{"formula": "Cs2AgRhCl6", "sg": "Fm-3m", "xc": "rSCAN", "remark": "doubtful: it includes the strain energy of another functional's geometry", "heat of formation [eV atom⁻¹]": -1.41}
{"formula": "Sn3SSe5", "sg": "P3m1", "xc": "r2SCAN+rVV10", "average volume per atom [Å³/atom]": 25.8}